formula & space group & functional & remark & calculated band gap [eV] \\
\hline
ordered Ge$_{0.5}$Si$_{2.5}$C & R3m, #160 & LAK & - & 0.0 \\
ScYN$_{2}$ & P4/mmm, #123 & PBE & doubtful: the gap is so narrow that the bands may be crossed or inverted & 0.1 \\